Relaxed structures from a DFT study of CH2 adsorbed on Rh(111) precovered with 2.5 Me-amd per nm²

They can include metastable forms and reference structures, such as a clean host or a free molecule. Learned potentials proposed many of the starting structures, and made any amorphous part.

A slab (C17H38N8Rh100), relaxed in rev-vdW-DF2 with the first 50 atoms held:
163
Lattice="13.4753 0 0 -6.7377 11.67 0 0 0 25" pbc="T T F"
Rh 0 1.556 6
Rh 2.695 1.556 6
Rh 5.39 1.556 6
Rh 8.085 1.556 6
Rh 10.78 1.556 6
Rh -1.347 3.89 6
Rh 1.348 3.89 6
Rh 4.043 3.89 6
Rh 6.738 3.89 6
Rh 9.433 3.89 6
Rh -2.695 6.224 6
Rh 0 6.224 6
Rh 2.695 6.224 6
Rh 5.39 6.224 6
Rh 8.085 6.224 6
Rh -4.043 8.558 6
Rh -1.347 8.558 6
Rh 1.348 8.558 6
Rh 4.043 8.558 6
Rh 6.738 8.558 6
Rh -5.39 10.892 6
Rh -2.695 10.892 6
Rh 0 10.892 6
Rh 2.695 10.892 6
Rh 5.39 10.892 6
Rh 1.348 0.778 8.2
Rh 4.043 0.778 8.2
Rh 6.738 0.778 8.2
Rh 9.433 0.778 8.2
Rh 12.128 0.778 8.2
Rh 0 3.112 8.2
Rh 2.695 3.112 8.2
Rh 5.39 3.112 8.2
Rh 8.085 3.112 8.2
Rh 10.78 3.112 8.2
Rh -1.347 5.446 8.2
Rh 1.348 5.446 8.2
Rh 4.043 5.446 8.2
Rh 6.738 5.446 8.2
Rh 9.433 5.446 8.2
Rh -2.695 7.78 8.2
Rh 0 7.78 8.2
Rh 2.695 7.78 8.2
Rh 5.39 7.78 8.2
Rh 8.085 7.78 8.2
Rh -4.043 10.114 8.2
Rh -1.347 10.114 8.2
Rh 1.348 10.114 8.2
Rh 4.043 10.114 8.2
Rh 6.738 10.114 8.2
Rh -1.344 2.332 10.347
Rh 6.738 2.336 10.342
Rh 1.348 7.001 10.338
Rh -5.386 9.335 10.344
Rh 2.695 0.015 10.356
Rh 5.406 0.002 10.378
Rh 4.041 2.345 10.384
Rh 9.426 2.342 10.377
Rh 1.343 2.35 10.373
Rh 0.015 4.657 10.377
Rh 2.698 4.667 10.372
Rh 5.377 4.66 10.375
Rh 8.081 4.66 10.377
Rh 10.769 4.659 10.376
Rh -1.353 7.013 10.378
Rh 4.047 7.017 10.374
Rh 6.749 6.988 10.369
Rh 9.422 6.993 10.371
Rh -2.68 9.343 10.404
Rh 0.001 9.336 10.371
Rh 2.708 9.327 10.365
Rh 5.393 9.333 10.373
Rh 1.342 11.66 10.376
Rh 4.055 11.664 10.372
Rh 6.728 11.662 10.376
Rh 0.012 1.547 12.507
Rh 8.061 1.554 12.506
Rh 10.777 1.557 12.509
Rh -1.343 3.881 12.51
Rh 6.71 3.859 12.507
Rh -2.671 6.22 12.506
Rh 0.012 6.218 12.507
Rh 2.689 6.245 12.501
Rh 5.395 6.228 12.501
Rh -4.056 8.546 12.51
Rh 1.361 8.537 12.495
Rh 6.755 8.543 12.498
Rh -5.415 10.855 12.515
Rh 2.687 10.907 12.499
Rh 2.68 1.509 12.604
Rh 5.38 1.534 12.6
Rh 1.365 3.88 12.643
Rh 4.042 3.925 12.644
Rh 8.091 6.208 12.644
Rh -1.338 8.546 12.643
Rh 4.043 8.566 12.644
Rh -2.721 10.848 12.569
Rh 0.026 10.863 12.641
Rh 9.431 3.893 12.656
Rh 5.379 10.89 12.651
C 4.035 0.881 13.97
H -2.67 11.436 14.347
N 1.564 3.944 14.688
N 3.895 3.998 14.688
N 9.327 4.05 14.7
N 8.171 6.076 14.688
N -1.224 8.684 14.681
N 4.079 8.745 14.688
N 0.05 10.636 14.679
N 5.316 10.723 14.688
H 7.566 0.896 14.845
H 12.91 0.956 14.809
H 10.111 2.114 14.816
H -0.5 3.653 14.808
H 5.958 3.667 14.793
H -2.665 7.18 14.824
H 2.7 7.176 14.798
H 6.853 7.694 14.801
H 3.986 1.446 14.918
C 2.729 4.054 15.337
C 8.808 5.1 15.345
C -0.476 9.59 15.322
C 4.763 9.694 15.338
C 5.139 4.013 15.449
C 7.577 7.17 15.448
C 0.79 11.636 15.438
C 12.742 0.082 15.461
C 9.915 2.969 15.485
C 0.335 3.936 15.471
C -1.898 7.652 15.46
C 3.402 7.711 15.462
H 1.838 11.326 15.626
H 5.409 5.03 15.792
H -1.206 6.851 15.783
H 8.329 7.918 15.767
H -6.476 11.415 15.811
H 10.881 3.255 15.943
H 0.094 4.935 15.885
H 4.109 6.961 15.864
H 12.146 0.422 16.328
H 9.234 2.618 16.282
H 0.371 3.204 16.299
H 5.109 3.333 16.32
H 7.027 6.811 16.338
H -2.407 8.069 16.348
H 2.811 8.131 16.297
H 7.041 0.209 16.4
C 2.712 4.251 16.839
C -0.208 9.416 16.803
C 4.925 9.604 16.842
C 8.949 5.19 16.851
H 1.876 4.898 17.135
H -0.241 8.358 17.085
H 0.782 9.806 17.067
H 5.912 9.973 17.147
H 3.638 4.713 17.195
H 9.853 4.676 17.195
H 9.008 6.234 17.179
H 4.826 8.572 17.194
H 2.586 3.29 17.366
H 8.087 4.727 17.362
H -0.953 9.95 17.417
H 4.168 10.214 17.365

A slab (C17H38N8Rh100), relaxed in rev-vdW-DF2 with the first 50 atoms held:
163
Lattice="13.4753 0 0 -6.7377 11.67 0 0 0 25" pbc="T T F"
Rh 0 1.556 6
Rh 2.695 1.556 6
Rh 5.39 1.556 6
Rh 8.085 1.556 6
Rh 10.78 1.556 6
Rh -1.347 3.89 6
Rh 1.348 3.89 6
Rh 4.043 3.89 6
Rh 6.738 3.89 6
Rh 9.433 3.89 6
Rh -2.695 6.224 6
Rh 0 6.224 6
Rh 2.695 6.224 6
Rh 5.39 6.224 6
Rh 8.085 6.224 6
Rh -4.043 8.558 6
Rh -1.347 8.558 6
Rh 1.348 8.558 6
Rh 4.043 8.558 6
Rh 6.738 8.558 6
Rh -5.39 10.892 6
Rh -2.695 10.892 6
Rh 0 10.892 6
Rh 2.695 10.892 6
Rh 5.39 10.892 6
Rh 1.348 0.778 8.2
Rh 4.043 0.778 8.2
Rh 6.738 0.778 8.2
Rh 9.433 0.778 8.2
Rh 12.128 0.778 8.2
Rh 0 3.112 8.2
Rh 2.695 3.112 8.2
Rh 5.39 3.112 8.2
Rh 8.085 3.112 8.2
Rh 10.78 3.112 8.2
Rh -1.347 5.446 8.2
Rh 1.348 5.446 8.2
Rh 4.043 5.446 8.2
Rh 6.738 5.446 8.2
Rh 9.433 5.446 8.2
Rh -2.695 7.78 8.2
Rh 0 7.78 8.2
Rh 2.695 7.78 8.2
Rh 5.39 7.78 8.2
Rh 8.085 7.78 8.2
Rh -4.043 10.114 8.2
Rh -1.347 10.114 8.2
Rh 1.348 10.114 8.2
Rh 4.043 10.114 8.2
Rh 6.738 10.114 8.2
Rh 8.092 0.004 10.35
Rh 9.427 2.344 10.338
Rh -0.005 4.665 10.34
Rh 5.394 4.667 10.345
Rh -5.386 9.336 10.341
Rh 0.003 0 10.371
Rh 1.345 2.321 10.375
Rh 4.057 2.328 10.375
Rh 6.733 2.329 10.389
Rh 12.133 2.32 10.392
Rh -2.697 4.675 10.379
Rh 2.693 4.681 10.372
Rh 8.085 4.674 10.385
Rh -4.039 6.999 10.371
Rh -1.363 6.996 10.376
Rh 1.346 7.001 10.373
Rh 4.033 6.996 10.376
Rh 6.754 6.995 10.377
Rh 0.012 9.328 10.375
Rh 2.683 9.332 10.368
Rh 5.388 9.346 10.377
Rh -2.688 9.35 10.372
Rh -4.027 11.662 10.367
Rh -1.34 11.669 10.375
Rh 4.057 11.668 10.392
Rh 2.686 1.571 12.502
Rh -1.321 3.904 12.505
Rh 1.343 3.893 12.504
Rh 4.035 3.897 12.505
Rh 6.71 3.902 12.51
Rh -0.016 6.214 12.502
Rh 5.394 6.226 12.508
Rh -4.041 8.578 12.502
Rh -1.351 8.559 12.503
Rh 4.069 8.563 12.505
Rh 6.751 8.56 12.507
Rh -5.376 10.879 12.498
Rh 0.021 10.89 12.508
Rh 2.689 10.867 12.503
Rh 8.068 1.534 12.622
Rh 0.003 1.552 12.641
Rh 10.772 1.555 12.563
Rh 9.428 3.88 12.599
Rh -2.699 6.214 12.643
Rh 1.354 8.549 12.643
Rh -2.695 10.896 12.643
Rh 5.402 10.891 12.644
Rh 5.378 1.551 12.656
Rh 2.694 6.235 12.651
Rh 8.097 6.224 12.652
C 9.308 2.391 13.965
H 10.268 1.801 14.336
N -0.001 1.351 14.678
N 5.246 1.4 14.698
N -2.843 6.229 14.689
N 8.3 6.269 14.695
N 2.582 6.388 14.696
N 1.43 8.417 14.687
N -2.656 11.048 14.687
N 5.51 11.036 14.681
H 0.779 3.282 14.832
H 6.051 3.325 14.817
H 3.363 4.452 14.814
H -0.78 5.882 14.773
H 6.223 6.084 14.813
H -3.962 9.415 14.781
H 4.101 9.501 14.822
H 0.122 10.045 14.793
H 8.874 2.725 14.927
C 12.968 0.293 15.321
C 4.714 0.356 15.344
C 9.47 6.312 15.342
C 2.062 7.438 15.343
C 0.714 2.365 15.443
C 0.824 9.503 15.45
C 5.848 2.47 15.484
C 3.173 5.31 15.482
C -1.603 6.16 15.455
C 7.073 6.303 15.481
C -3.294 9.983 15.453
C 4.853 9.994 15.461
H 1.753 2.056 15.676
H 5.56 9.21 15.796
H 1.572 10.24 15.803
H 6.814 2.167 15.931
H 4.141 5.596 15.934
H -1.333 7.136 15.905
H 6.886 7.3 15.926
H -2.557 9.265 15.864
H -1.646 5.392 16.25
H 5.176 2.826 16.288
H 2.496 4.962 16.285
H 7.072 5.546 16.289
H 0.246 9.133 16.317
H -3.916 10.375 16.279
H 4.327 10.405 16.342
H 0.192 2.627 16.381
C 13.23 0.136 16.806
C 9.466 6.458 16.849
C 2.2 7.519 16.85
C 4.833 0.287 16.852
H 0.74 0.538 17.07
H 6.468 10.751 17.099
H 5.777 0.729 17.191
H -3.065 6.87 17.217
H 3.126 7.039 17.186
H 8.656 7.124 17.174
H 2.215 8.56 17.191
H -1.941 10.922 17.209
H 4.014 0.841 17.343
H 9.308 5.484 17.342
H 12.479 0.671 17.41
H 1.36 7.012 17.356

A slab (C17H38N8Rh100), relaxed in rev-vdW-DF2 with the first 50 atoms held:
163
Lattice="13.4753 0 0 -6.7377 11.67 0 0 0 25" pbc="T T F"
Rh 0 1.556 6
Rh 2.695 1.556 6
Rh 5.39 1.556 6
Rh 8.085 1.556 6
Rh 10.78 1.556 6
Rh -1.347 3.89 6
Rh 1.348 3.89 6
Rh 4.043 3.89 6
Rh 6.738 3.89 6
Rh 9.433 3.89 6
Rh -2.695 6.224 6
Rh 0 6.224 6
Rh 2.695 6.224 6
Rh 5.39 6.224 6
Rh 8.085 6.224 6
Rh -4.043 8.558 6
Rh -1.347 8.558 6
Rh 1.348 8.558 6
Rh 4.043 8.558 6
Rh 6.738 8.558 6
Rh -5.39 10.892 6
Rh -2.695 10.892 6
Rh 0 10.892 6
Rh 2.695 10.892 6
Rh 5.39 10.892 6
Rh 1.348 0.778 8.2
Rh 4.043 0.778 8.2
Rh 6.738 0.778 8.2
Rh 9.433 0.778 8.2
Rh 12.128 0.778 8.2
Rh 0 3.112 8.2
Rh 2.695 3.112 8.2
Rh 5.39 3.112 8.2
Rh 8.085 3.112 8.2
Rh 10.78 3.112 8.2
Rh -1.347 5.446 8.2
Rh 1.348 5.446 8.2
Rh 4.043 5.446 8.2
Rh 6.738 5.446 8.2
Rh 9.433 5.446 8.2
Rh -2.695 7.78 8.2
Rh 0 7.78 8.2
Rh 2.695 7.78 8.2
Rh 5.39 7.78 8.2
Rh 8.085 7.78 8.2
Rh -4.043 10.114 8.2
Rh -1.347 10.114 8.2
Rh 1.348 10.114 8.2
Rh 4.043 10.114 8.2
Rh 6.738 10.114 8.2
Rh 1.349 2.338 10.341
Rh -4.037 6.994 10.338
Rh -0.006 9.333 10.34
Rh 5.395 9.335 10.343
Rh 2.697 0.002 10.376
Rh 8.083 -0.001 10.374
Rh -1.352 2.347 10.377
Rh 6.75 2.328 10.373
Rh 9.42 2.331 10.369
Rh 4.048 2.35 10.372
Rh -2.685 4.661 10.383
Rh -0.001 4.672 10.371
Rh 2.71 4.662 10.368
Rh 5.397 4.668 10.375
Rh 8.093 4.672 10.351
Rh -1.338 6.997 10.381
Rh 1.343 6.99 10.377
Rh 4.056 6.996 10.376
Rh 6.734 6.997 10.387
Rh -5.385 9.345 10.397
Rh -2.706 9.342 10.393
Rh 2.692 9.348 10.371
Rh -6.724 11.667 10.373
Rh -1.361 11.667 10.372
Rh 4.032 11.666 10.376
Rh 0.008 1.566 12.502
Rh 2.694 1.582 12.505
Rh 5.39 1.561 12.499
Rh 10.805 1.563 12.504
Rh 1.36 3.882 12.498
Rh 6.759 3.887 12.507
Rh 9.426 3.868 12.505
Rh 2.682 6.24 12.503
Rh -1.321 8.572 12.507
Rh 1.339 8.561 12.504
Rh 4.036 8.564 12.505
Rh 6.705 8.575 12.512
Rh -0.016 10.884 12.501
Rh 5.392 10.895 12.507
Rh 8.092 1.545 12.646
Rh -1.343 3.897 12.644
Rh 4.04 3.898 12.643
Rh -2.705 6.225 12.601
Rh -0.011 6.222 12.644
Rh 8.066 6.201 12.62
Rh -4.051 8.548 12.566
Rh -2.699 10.893 12.641
Rh 2.695 10.901 12.649
Rh 5.38 6.22 12.653
Rh -5.38 10.903 12.654
C 9.418 6.856 13.969
H -4.103 7.98 14.342
N 8.17 1.405 14.69
N -1.23 4.037 14.684
N 4.097 4.038 14.686
N 0.004 6.015 14.681
N 5.258 6.061 14.695
N -2.841 10.901 14.683
N -5.174 10.973 14.695
N 2.598 11.054 14.694
H 2.777 2.416 14.791
H 10.832 2.506 14.833
H 6.851 3.023 14.8
H 0.787 7.944 14.841
H 6.019 8.002 14.821
H 3.385 9.12 14.81
H -0.762 11.111 14.793
H 6.251 11.354 14.817
H 9.484 6.305 14.926
C 8.812 0.43 15.343
C -0.496 4.954 15.322
C 4.744 5.009 15.34
C -4.006 10.864 15.339
C 0.734 7.021 15.443
C -1.601 10.81 15.444
C 7.549 2.478 15.459
C 3.475 2.962 15.45
C 11.6 2.985 15.462
C 5.881 7.124 15.476
C 3.204 9.981 15.476
C 7.076 11.051 15.484
H 1.778 6.71 15.652
H -1.165 2.194 15.771
H 4.218 2.226 15.817
H 8.288 3.216 15.829
H 6.883 6.837 15.847
H -1.394 9.777 15.788
H 6.799 10.077 15.931
H 4.181 10.272 15.908
H 0.41 0.135 16.289
H 6.964 2.093 16.314
H 2.887 3.343 16.306
H 5.252 7.439 16.329
H 2.542 9.637 16.292
H -1.598 11.488 16.318
H 11.095 3.386 16.361
H 0.231 7.271 16.394
C 8.955 0.512 16.849
C -0.211 4.781 16.801
C 4.905 4.917 16.844
C -3.997 10.696 16.845
H -0.231 3.723 17.083
H 0.779 5.179 17.053
H 9.887 0.041 17.181
H 8.962 1.553 17.191
H 4.881 3.877 17.183
H 5.86 5.354 17.16
H -3.16 10.064 17.162
H -4.924 10.234 17.2
H 2.846 0 17.354
H -0.953 5.31 17.423
H 4.102 5.462 17.369
H 1.385 11.667 17.359
